Calculated properties

PdPtGeSi [P21, No. 4] (2 + 2 superlattice) was studied in DFT-PBE, where its mean distance from Pd to its 6 nearest neighbours equals 2.570 Å and its mean distance from Pt to its 6 nearest neighbours equals 2.573 Å.